Simulation summary

Crystal  System  Method  Remark  ΔE vs. rutile [meV per formula unit]
anatase TiO2 with 1 Ca for Ti and 2 Ta for Ti in 16 formula units  lowest arrangement found, stress-free  DFT-LDA  the same calculation in r2SCAN+rVV10 missed its lab check; the rutile cell can't hold a distortion that may lower it; these methods wrongly put other TiO2 phases below rutile  -13.5
8-formula-unit cell of brookite TiO2 with 3 Si substituted for Ti  one quasi-random cell, stress-free  DFT (PBEsol)  the same calculation in r2SCAN+rVV10 missed its lab check; these methods wrongly put other TiO2 phases below rutile; the brookite cell's phonons weren't tested  -12.6
8-formula-unit cell of brookite TiO2 with 4 Te substituted for Ti  one quasi-random cell, stress-free  DFT-LDA  the same calculation in r2SCAN+rVV10 missed its lab check; functionals give different forms of the rutile cell; these methods wrongly put other TiO2 phases below rutile; the brookite cell's phonons weren't tested  -138.7
baddeleyite-type TiO2 with 6 Hf for Ti in 8 formula units  one quasi-random cell, stress-free  DFT-LDA  not checked against measurements; these methods wrongly put other TiO2 phases below rutile; the baddeleyite-type cell's phonons weren't tested  -185.3
anatase TiO2 with 2 V for Ti and 2 N for O in 8 formula units  lowest arrangement found, stress-free  DFT-LDA  the same calculation in r2SCAN+rVV10 missed its lab check; these methods wrongly put other TiO2 phases below rutile  -50.0
cell of 16 TiO2 units in the α-PbO2 structure with 1 Ti exchanged for Mg and 2 O for F  lowest arrangement found, stress-free  DFT-LDA  the same calculation in r2SCAN+rVV10 missed its lab check; these methods wrongly put other TiO2 phases below rutile; the α-PbO2-type cell's phonons weren't tested  -20.7
anatase TiO2 with 6 Ge for Ti in 8 formula units  one quasi-random cell, stress-free  DFT-LDA  the same calculation in r2SCAN+rVV10 missed its lab check; these methods wrongly put other TiO2 phases below rutile  152.8
anatase-type TiO2 containing 2 oxygen vacancies and 4 Ti-site Al for every 12 formula units  one quasi-random cell, stress-free  DFT-LDA  the same calculation in r2SCAN+rVV10 missed its lab check; these methods wrongly put other TiO2 phases below rutile  -83.5
anatase TiO2 with 1 Ca for Ti and 2 interstitial H in 16 formula units  lowest arrangement found, stress-free  DFT-LDA  the same calculation in r2SCAN+rVV10 missed its lab check; the rutile cell can't hold a distortion that may lower it; these methods wrongly put other TiO2 phases below rutile  -22.2